Simulation summary

BaCrS3 [Cm] | DFT-r2SCAN | magnetization M 0.40 μ_B/atom
trigonal Ga2 H2 Sr1 [P$\bar{3}$m1] | DFT-r2SCAN | unsigned quadrupole coupling constant (QCC) of Ga 19.3 MHz | highest-frequency Ga NQR line 9.66 MHz | electric field gradient (EFG) V$_{zz}$ at hydrogen nuclei 0.59 ×10²¹ V/m² | H quadrupolar asymmetry parameter η$_{Q}$ 0.00 | unsigned quadrupole coupling constant (QCC) of H 0.041 MHz | highest-frequency H NQR line 0.030 MHz
monoclinic La1 N4 Y2 Zr1 [P2/m] | DFT-r2SCAN | reflectivity (450 nm) 23 % | reflectivity (550 nm) 18 % | reflectivity (633 nm) 11 % | reflectivity (650 nm) 9 %
tetragonal In1 La5 Se8 [I$\bar{4}$] | r2SCAN+rVV10 | heat of formation -2.13 eV/atom
hexagonal Ir3 La7 [P6$_{3}$mc], Ir-193 Moessbauer spectrometry | DFT-r2SCAN | isomeric shift of iridium referred to Ir metal 2.83 mm/s
orthorhombic La3 Sc1 Te4 [Cmmm] | r2SCAN+rVV10 | ħω_p (intraband, unscreened) 4.44 eV | smallest principal Drude plasma energy ħω_p 4.35 eV | energy of the lowest plasmon mode 14.17 eV | α$_{s}$ (opaque sample) 52 % | visible transmittance T$_{vis}$ at a film thickness of 10 nm 73 % | width of the energy range where the principal components of Re ε differ in sign 0.00 eV
Tl2Re3S6 [C2/c] | DFT-r2SCAN | computed min. direct gap 1.59 eV | bandgap calculated with spin–orbit coupling (SOC) 1.32 eV
monoclinic Co1 Ni1 Sb4 [P2/m] | DFT-r2SCAN | electric field gradient (EFG) V$_{zz}$ at cobalt nuclei -1.38 ×10²¹ V/m² | Co quadrupolar asymmetry parameter η$_{Q}$ 0.27 | unsigned quadrupole coupling constant (QCC) of Co 14.0 MHz | highest-frequency Co NQR line 2.97 MHz | electric field gradient (EFG) V$_{zz}$ at nickel nuclei -1.95 ×10²¹ V/m² | Ni quadrupolar asymmetry parameter η$_{Q}$ 0.06